Simulation summary

* hexagonal O3TiZn: SevenNet-0 (machine-learned potential) lowest optical phonon frequency at Γ (imaginary shown as negative) 121.0 1/cm
* Ca2InO6Sb (space group #12): DFT (PBEsol) one-third of the trace of the high-frequency dielectric tensor 4.328, long-wavelength refractive index n_∞ averaged over polarisation directions 2.080
* Sc2AgC (scandium silver carbide) (space group #166): mBEEF volume per atom 17 A^3/atom
* RbKAgSb (rubidium potassium silver antimonide) (space group #40): DFT (r2SCAN) average distance from K to its 15 nearest neighbors 3.983 Å